Computed values

| formula | symmetry | functional | remark | computed lowest direct bandgap [eV] |
|---|---|---|---|---|
| huntite-type HoAl<sub>3</sub>(BO<sub>3</sub>)<sub>4</sub> | - | hybrid DFT (HSE06) | 4f levels left out | 7.59 |
| ZnCN<sub>2</sub> | P4<sub>2</sub>/mmc, No. 131 | hybrid DFT (HSE06) | - | 4.22 |
| Sr2OF2 | P3m1 | hybrid DFT (HSE06) | - | 5.43 |
| Rb<sub>2</sub>AuICl<sub>6</sub> | Cmmm, No. 65 | hybrid DFT (HSE06) | - | 1.28 |